Calculated properties

| Crystal | Space group | Case | Method | Result |
|---|---|---|---|---|
| Mn2SeTe | P-6m2 | -2.4% biaxial strain in the (0001) plane | PBE | largest spin moment on one atom 3.824 μB; energy relative to the unstrained cell 7.540 meV/atom; mean in-plane stress, positive in tension -2.077 GPa |
| Fe3Co8Si5 | Pm-3m, #221 | - | PBE | largest spin moment on one atom 2.850 μB |
| Nb3VSe4Te4 | P3m1, #156 | ε_biax = +3% in the (10-10) plane | PBEsol | largest spin moment on one atom 0.825 μB |
| CuFeSeTe | Pmm2, #25 | - | LDA | largest spin moment on one atom 2.840 μB |